Crystal; Space group; Method; Formation energy from the elements [eV atom⁻¹]
TaNi; No. 221; HSE06 hybrid DFT; 0.01